BaHg2Bi4 (Cmmm)
functional: rev-vdW-DF2
formation enthalpy: -0.26 eV per atom

Co2Pt4Ni3 (C2/m)
functional: PET-OMat-S (machine-learned potential)
formation enthalpy: -0.06 eV per atom

AgFeS2 (P63/mmc)
functional: MACE-MPA-0 (machine-learned potential)
formation enthalpy: -0.26 eV per atom

SnZrSe3Te (Pm)
functional: rev-vdW-DF2
formation enthalpy: -0.71 eV per atom

PbHg2S3 (P3m1)
functional: DFT (PBEsol)
formation enthalpy: -0.20 eV per atom

ZrTaPt8 (Cmmm)
functional: HSE06 hybrid DFT
formation enthalpy: -0.43 eV per atom

LaGaBi2 (P6/mmm)
functional: r2SCAN meta-GGA
formation enthalpy: -0.69 eV per atom

MgLa2CoCd (P4/mmm)
functional: r2SCAN meta-GGA
formation enthalpy: -0.15 eV per atom

NbVIr10 (C2/m)
functional: PET-MAD-S 1.6 (machine-learned potential)
formation enthalpy: -0.36 eV per atom

Zr3Au3Zn3Al2Ga (P-1)
functional: HSE06 hybrid DFT
formation enthalpy: -0.47 eV per atom

VFeCoRh (Pmmm)
functional: SevenNet-l3i5 (machine-learned potential)
formation enthalpy: -0.18 eV per atom

Cs2GeTe2 (Ibam)
functional: DFT (PBEsol)
formation enthalpy: -0.67 eV per atom